First-principles data

- interstitial chlorine segregated at the MoSi2(001)/Si(110) interface, 1.59×10¹⁴ cm⁻²: DFT (r2SCAN) (remark: another sort of site lies lower; the contact is strongly strained; a lone dopant may differ; an idealized interface; this method failed its lab check) interface segregation energy E_seg with respect to bulk Si -2.12 eV, interface segregation energy with respect to a bulk-like site in MoSi2 -6.79 eV, partitioning energy (bulk MoSi2 minus bulk Si) 4.68 eV
- interstitial Cu atom at the GaP-on-Si(001) interface, 1.69×10¹⁴ cm⁻²: DFT (r2SCAN) interface segregation energy E_seg with respect to bulk Si 0.00 eV, interface segregation energy with respect to a bulk-like site in GaP -0.74 eV, partitioning energy (bulk GaP minus bulk Si) 0.74 eV
- Al- or Ga-site In at the Al0.5Ga0.5As-on-GaAs(001) interface, 1.56×10¹⁴ cm⁻²: hybrid DFT (HSE06) interface segregation energy with respect to a bulk-like site in GaAs -0.04 eV, interface segregation energy with respect to a bulk-like site in Al0.5Ga0.5As 0.02 eV, solute energy within Al0.5Ga0.5As referenced to that within GaAs -0.06 eV, shift of the VBO and CBO (Al0.5Ga0.5As − GaAs) 0.00 eV
- Ga- or In-site Zn at the In0.25Ga0.75As-on-GaAs(001) interface, 1.56×10¹⁴ cm⁻²: DFT (r2SCAN) interface segregation energy with respect to a bulk-like site in GaAs -0.13 eV, interface segregation energy with respect to a bulk-like site in In0.25Ga0.75As 0.03 eV, solute energy within In0.25Ga0.75As referenced to that within GaAs -0.16 eV
- interstitial F at the In0.25Ga0.75As/GaAs(001) interface, 1.56×10¹⁴ cm⁻²: DFT (r2SCAN) interface segregation energy with respect to a bulk-like site in GaAs -0.22 eV, interface segregation energy with respect to a bulk-like site in In0.25Ga0.75As 0.00 eV, solute energy within In0.25Ga0.75As referenced to that within GaAs -0.22 eV
- Hf replacing Si at the interface between Si(001) and SiO2, graded interface structure, 0.42×10¹⁴ cm⁻²: DFT (r2SCAN) (remark: a nearly equal site gives another shift; an idealized interface; this method failed its lab check) interface segregation energy E_seg with respect to bulk Si -3.72 eV, upward shift of the SiO2 band edges relative to silicon caused by the dopant 0.12 eV
- substitutional Co on the Ti site at the C49-TiSi2(010)/Si0.5Ge0.5(001) interface, 1.62×10¹⁴ cm⁻²: DFT (r2SCAN) (remark: another sort of site lies lower; an idealized interface; this method failed its lab check) energy change on moving the dopant from bulk C49-TiSi2 to the interface -1.70 eV, n-SBH shift relative to the undoped interface -0.03 eV
- interstitial F atom at the Si0.5Ge0.5-on-Si(111) interface, 0.65×10¹⁴ cm⁻²: DFT (r2SCAN) (remark: the alloy is an ordered stand-in) interface segregation energy E_seg with respect to bulk Si -0.04 eV, interface segregation energy with respect to a bulk-like site in Si0.5Ge0.5 0.11 eV
- NiSi(001) contact to Si(001) with tellurium substituted for silicon at the interface, 0.56×10¹⁴ cm⁻²: DFT (r2SCAN) (remark: a nearly equal site gives another shift; the contact is strongly strained; the reference site may not be converged; an idealized interface; this method failed its lab check) interface segregation energy E_seg with respect to bulk Si -2.17 eV, interface segregation energy with respect to a bulk-like site in NiSi -2.29 eV
- N replacing Si at the interface between Si(110) and SiO2, abrupt interface structure, 0.8×10¹⁴ cm⁻²: DFT (r2SCAN) (remark: another sort of site lies lower; an idealized interface; this method failed its lab check) interface segregation energy E_seg with respect to bulk Si -2.21 eV, upward shift of the SiO2 band edges relative to silicon caused by the dopant -0.08 eV
- NiSi(101) film on Si(111) substrate, Hf on the Ni site at the interface, 1.95×10¹⁴ cm⁻²: DFT (r2SCAN) (remark: another sort of site lies lower; a lone dopant may differ; an idealized interface; this method failed its lab check) interface segregation energy with respect to a bulk-like site in NiSi -2.11 eV, n-SBH shift relative to the undoped interface 0.10 eV
- NiSi(010) film on Si(001) substrate, Sc on the Ni site at the interface, 1.69×10¹⁴ cm⁻²: hybrid DFT (HSE06) (remark: another sort of site lies lower; a lone dopant may differ; an idealized interface; the same calculation in r2SCAN failed its lab check) interface segregation energy with respect to a bulk-like site in NiSi -1.76 eV, n-SBH shift relative to the undoped interface -0.19 eV
- antimony replacing silicon at the interface between HfSi2(010) and Si(001), 1.69×10¹⁴ cm⁻²: DFT (r2SCAN) (remark: the contact is strongly strained; an idealized interface; this method failed its lab check) interface segregation energy E_seg with respect to bulk Si -0.69 eV, interface segregation energy with respect to a bulk-like site in HfSi2 0.14 eV, partitioning energy (bulk HfSi2 minus bulk Si) -0.83 eV
- Al- or Ga-site Ge at the Al0.5Ga0.5As-on-GaAs(001) interface, 1.56×10¹⁴ cm⁻²: DFT (r2SCAN) interface segregation energy with respect to a bulk-like site in GaAs -0.04 eV, interface segregation energy with respect to a bulk-like site in Al0.5Ga0.5As 0.02 eV, solute energy within Al0.5Ga0.5As referenced to that within GaAs -0.06 eV
- interfacial Cd impurity occupying the Al, Ga or In site in the In0.5Al0.5As-on-In0.5Ga0.5As(001) heterostructure, 1.44×10¹⁴ cm⁻²: hybrid DFT (HSE06) interface segregation energy with respect to a bulk-like site in In0.5Ga0.5As 0.02 eV, interface segregation energy with respect to a bulk-like site in In0.5Al0.5As -0.11 eV, solute energy within In0.5Al0.5As referenced to that within In0.5Ga0.5As 0.13 eV
- B replacing Si at the interface between Si(001) and SiO2, abrupt interface structure, 0.42×10¹⁴ cm⁻²: DFT (r2SCAN) (remark: an idealized interface; this method failed its lab check) interface segregation energy E_seg with respect to bulk Si -0.32 eV
- O interstitial at the A-type NiSi2(111)/Si(111) interface, 1.95×10¹⁴ cm⁻²: DFT (r2SCAN) (remark: an idealized interface; this method failed its lab check) interface segregation energy E_seg with respect to bulk Si 0.07 eV, interface segregation energy with respect to a bulk-like site in NiSi2 -1.45 eV, partitioning energy (bulk NiSi2 minus bulk Si) 1.53 eV, n-SBH shift relative to the undoped interface 0.07 eV
- bismuth replacing silicon at the interface between PtSi(110) and Si(111), 0.65×10¹⁴ cm⁻²: DFT (r2SCAN) (remark: an idealized interface; this method failed its lab check) interface segregation energy E_seg with respect to bulk Si -1.37 eV, interface segregation energy with respect to a bulk-like site in PtSi -2.07 eV, n-SBH shift relative to the undoped interface -0.03 eV
- Ga- or In-site Ge at the In0.25Ga0.75As-on-GaAs(001) interface, 1.56×10¹⁴ cm⁻²: DFT (r2SCAN) interface segregation energy with respect to a bulk-like site in GaAs -0.04 eV, interface segregation energy with respect to a bulk-like site in In0.25Ga0.75As 0.04 eV, solute energy within In0.25Ga0.75As referenced to that within GaAs -0.07 eV
- substitutional Se on the P site at the In0.5Al0.5P/In0.5Ga0.5P(001) interface, 0.78×10¹⁴ cm⁻²: DFT (r2SCAN) interface segregation energy with respect to a bulk-like site in In0.5Ga0.5P 0.07 eV, interface segregation energy with respect to a bulk-like site in In0.5Al0.5P -0.02 eV
- N-site O at the interface of TiN(111) with GaN(10-10), 3.03×10¹⁴ cm⁻²: hybrid DFT (HSE06) (remark: the contact is strongly strained; the reference site may not be converged; a lone dopant may differ; an idealized interface; the same calculation in r2SCAN failed its lab check on Si and Ge) interface segregation energy with respect to a bulk-like site in GaN -2.81 eV, interface segregation energy with respect to a bulk-like site in TiN -1.71 eV, solute energy within TiN referenced to that within GaN -1.10 eV
- NiSi(101) film on Si(111) substrate, Pd on the Ni site at the interface, 0.97×10¹⁴ cm⁻²: DFT (r2SCAN) (remark: a nearly equal site gives another shift; an idealized interface; this method failed its lab check) interface segregation energy with respect to a bulk-like site in NiSi -0.16 eV, n-SBH shift relative to the undoped interface 0.00 eV
- Pt(110) contact on β-Ga2O3(100) with Ga replaced by Ge at the interface, 0.94×10¹⁴ cm⁻²: DFT (r2SCAN) (remark: an idealized interface; this method failed its lab check on Si and Ge) segregation energy E_seg from the β-Ga2O3 bulk to the interface -0.83 eV, n-SBH shift relative to the undoped interface -0.11 eV
- substitutional Mo on the Ti site at the C49-TiSi2(010)/Si0.5Ge0.5(001) interface, 1.62×10¹⁴ cm⁻²: DFT (r2SCAN) (remark: an idealized interface; this method failed its lab check) energy change on moving the dopant from bulk C49-TiSi2 to the interface -0.81 eV, n-SBH shift relative to the undoped interface -0.04 eV
- interstitial hydrogen segregated at the NiSi(010)/Si(001) interface, 0.84×10¹⁴ cm⁻²: DFT (r2SCAN) (remark: another sort of site lies lower; an idealized interface; this method failed its lab check) interface segregation energy E_seg with respect to bulk Si -1.27 eV, interface segregation energy with respect to a bulk-like site in NiSi -0.65 eV, n-SBH shift relative to the undoped interface -0.06 eV
- interstitial Cu at the In0.25Ga0.75N/GaN(0001) interface, 2.85×10¹⁴ cm⁻²: DFT (r2SCAN) interface segregation energy with respect to a bulk-like site in GaN -0.47 eV, interface segregation energy with respect to a bulk-like site in In0.25Ga0.75N 0.03 eV, solute energy within In0.25Ga0.75N referenced to that within GaN -0.50 eV
- TiN(001) contact to Si(001) with indium substituted for silicon at the interface, 1.35×10¹⁴ cm⁻²: DFT (r2SCAN) (remark: an idealized interface; this method failed its lab check) interface segregation energy E_seg with respect to bulk Si -1.70 eV, n-SBH shift relative to the undoped interface 0.10 eV
- La replacing Si at the interface between Si(001) and SiO2, abrupt interface structure, 1.69×10¹⁴ cm⁻²: hybrid DFT (HSE06) (remark: a lone dopant may differ; an idealized interface; this method failed its lab check) interface segregation energy E_seg with respect to bulk Si -2.24 eV
- substitutional S on the N site at the In0.25Ga0.75N/GaN(0001) interface, 0.95×10¹⁴ cm⁻²: DFT (r2SCAN) interface segregation energy with respect to a bulk-like site in GaN -0.65 eV, interface segregation energy with respect to a bulk-like site in In0.25Ga0.75N -0.18 eV
- C49-TiSi2(131)/Si(111):Ga_Si, interface site, 1.3×10¹⁴ cm⁻²: DFT (r2SCAN) (remark: an idealized interface; this method failed its lab check) interface segregation energy E_seg with respect to bulk Si -0.81 eV, energy change on moving the dopant from bulk C49-TiSi2 to the interface -0.09 eV, impurity energy difference between bulk C49-TiSi2 and bulk Si, E(C49-TiSi2) − E(Si) -0.72 eV, n-SBH shift relative to the undoped interface -0.01 eV
- S in place of Si at the interface of TiSi(001) on Si(111), 1.95×10¹⁴ per cm²: DFT (r2SCAN) (remark: the contact is strongly strained; a lone dopant may differ; an idealized interface; this method failed its lab check) interface segregation energy with respect to a bulk-like site in TiSi -1.21 eV
- substitutional Se on the N site at the AlN/GaN(0001) interface, 2.85×10¹⁴ cm⁻²: DFT (r2SCAN) interface segregation energy with respect to a bulk-like site in GaN 0.03 eV, interface segregation energy with respect to a bulk-like site in AlN -0.87 eV, solute energy within AlN referenced to that within GaN 0.90 eV